First-principles data

r²SCAN predicts that the (101) facet of orthorhombic ordered W0.25Mo0.75 [Immm, no. 71] (top layer W, then Mo) has a work function of 3.9 eV.